When randomly placed interstitial O atoms in Ni3Al (space group Pm-3m) (5.8 per 100 lattice sites, begun with parallel moments, atoms at rest, averaged over directions, two spin channels in parallel) is calculated with LDA + Kubo-Greenwood on PBEsol geometries (remark: not checked against measurements; spin mixing could raise it; any ferromagnetism of this host is weak, and may not be real), the ρ$_{0}$ is 113 μΩ cm and the residual electrical resistivity normalized by defect concentration is 20 μΩ cm per % of sites.
When randomly distributed substitutional Mo on Ti sites in TiSi$_{2}$ (space group Fddd) (6.2 per 100 lattice sites, or 19% of the Ti sites, atoms at rest, averaged over directions) is calculated with r2SCAN + Kubo-Greenwood on PBEsol geometries (remark: the extrapolation to zero broadening is over 20% unsure), the ρ$_{0}$ is 50.4 μΩ cm and the residual electrical resistivity normalized by defect concentration is 8.1 μΩ cm per % of sites.
When randomly placed V atoms on Mo sites in Mo (space group Im-3m) (25.0 per 100 lattice sites, atoms at rest, averaged over directions) is calculated with PBEsol + Kubo-Greenwood, the ρ$_{0}$ is 5.5 μΩ cm and the residual electrical resistivity normalized by defect concentration is 0.22 μΩ cm per % of sites.
We ran r2SCAN + Kubo-Greenwood on PBEsol geometries on randomly distributed substitutional Zn on Cu sites in Cu (space group Fm$\bar{3}$m) (25.0 per 100 lattice sites, atoms at rest, averaged over directions) and found that its ρ$_{0}$ is 4.2 μΩ cm and its residual electrical resistivity normalized by defect concentration is 0.17 μΩ cm per % of sites.
We ran LDA + Kubo-Greenwood on PBEsol geometries on a-Ta$_{45}$N$_{30}$O$_{25}$ (melt-quenched, atoms at rest) (remark: the same calculation in r2SCAN missed its lab check on glasses; the true value may be far higher, owing to localization; a learned potential made the glass) and found that its ρ$_{res}$ is 494 μΩ cm.
When randomly distributed substitutional Si on Al sites in RhAl (space group Pm$\bar{3}$m) (11.8 per 100 lattice sites, or 24% of the Al sites, atoms at rest, averaged over directions) is calculated with r2SCAN + Kubo-Greenwood on PBEsol geometries (remark: over 15% unsure, as the sampled cells differ; the extrapolation to zero broadening is over 20% unsure; a cell changed shape, which a film might not allow), the ρ$_{0}$ is 12.6 μΩ cm and the residual electrical resistivity normalized by defect concentration is 1.1 μΩ cm per % of sites.
When randomly distributed substitutional Ru on Zr sites in ZrN (space group Fm$\bar{3}$m) (12.0 per 100 lattice sites, or 24% of the Zr sites, atoms at rest, averaged over directions) is calculated with PBEsol + Kubo-Greenwood (remark: the true value may be far higher, owing to localization), the ρ$_{0}$ is 346 μΩ cm and the residual electrical resistivity normalized by defect concentration is 29 μΩ cm per % of sites.
We ran LDA + Kubo-Greenwood on PBEsol geometries on randomly distributed substitutional Pt on Co sites in CoSi$_{2}$ (space group Fm$\bar{3}$m) (2.9 per 100 lattice sites, or 9% of the Co sites, atoms at rest, averaged over directions) (remark: the extrapolation to zero broadening is over 20% unsure) and found that its ρ$_{0}$ is 4.7 μΩ cm and its residual electrical resistivity normalized by defect concentration is 1.6 μΩ cm per % of sites.
When a-Ru$_{72}$Si$_{18}$N$_{10}$ (melt-quenched, atoms at rest) is calculated with r2SCAN + Kubo-Greenwood on PBEsol geometries (remark: this method missed its lab check on glasses; quenched so fast that a real film may be bonded otherwise; a learned potential made the glass), the ρ$_{res}$ is 141 μΩ cm.
When amorphous Ru36Ta54C10 (melt-quenched, atoms at rest) is calculated with LDA + Kubo-Greenwood on PBEsol geometries (remark: the same calculation in r2SCAN missed its lab check on glasses; a learned potential made the glass), the ρ$_{res}$ is 144 μΩ cm.
We ran LDA + Kubo-Greenwood on PBEsol geometries on randomly distributed substitutional Mg on Si sites in NiSi (space group Pnma) (6.2 per 100 lattice sites, or 12% of the Si sites, atoms at rest, averaged over directions) (remark: a cell changed shape, which a film might not allow) and found that its ρ$_{0}$ is 50.1 μΩ cm and its residual electrical resistivity normalized by defect concentration is 8.0 μΩ cm per % of sites.
When a-Mo$_{36}$Si$_{54}$C$_{10}$ (melt-quenched, atoms at rest) is calculated with LDA + Kubo-Greenwood on PBEsol geometries (remark: the same calculation in r2SCAN missed its lab check on glasses; glasses richer in Si come out far too low; some light atoms bonded to each other; a learned potential made the glass), the ρ$_{res}$ is 276 μΩ cm.
We ran LDA + Kubo-Greenwood on PBEsol geometries on a-Ti$_{60}$N$_{15}$O$_{25}$ (melt-quenched, atoms at rest) (remark: the same calculation in r2SCAN missed its lab check on glasses; a learned potential made the glass) and found that its ρ$_{res}$ is 236 μΩ cm.
When randomly placed Ta atoms on Al sites in Al (space group Fm-3m) (2.9 per 100 lattice sites, atoms at rest, averaged over directions) is calculated with r2SCAN + Kubo-Greenwood on PBEsol geometries, the ρ$_{0}$ is 17.6 μΩ cm and the residual electrical resistivity normalized by defect concentration is 6.1 μΩ cm per % of sites.
When randomly distributed substitutional Ti on W sites in W (space group Im$\bar{3}$m) (6.0 per 100 lattice sites, atoms at rest, averaged over directions) is calculated with LDA + Kubo-Greenwood on PBEsol geometries (remark: the extrapolation to zero broadening is over 20% unsure; spin-orbit coupling, which is left out, would probably raise it), the ρ$_{0}$ is 6.0 μΩ cm and the residual electrical resistivity normalized by defect concentration is 1.0 μΩ cm per % of sites.
When randomly placed interstitial O atoms in CoAl (space group Pm-3m) (6.1 per 100 lattice sites, begun with parallel moments, atoms at rest, averaged over directions, two spin channels in parallel) is calculated with PBEsol + Kubo-Greenwood (remark: not checked against measurements; spin mixing could raise it; the interstitials may not be on their most stable site; another site could change it twofold or more; not fully relaxed), the ρ$_{0}$ is 167 μΩ cm and the residual electrical resistivity normalized by defect concentration is 27 μΩ cm per % of sites.